compound; case; theory; adsorption-induced vacuum level shift [eV]
AlCl3 adsorbed on Si(110), with one H on each top Si atom; coverage 0.80 per nm², intact; r²SCAN+rVV10; 0.73